Computed values

DFT-r2SCAN gives Pd2CuZn3Ga3 in P-62m a Ga 4s orbital occupancy per atom of 1.3, an occupied Ga 4s band center relative to the Fermi level of -6.81 eV, a Ga 4p orbital occupancy per atom of 2.7 and an occupied Ga 4p band center relative to the Fermi level of -4.04 eV.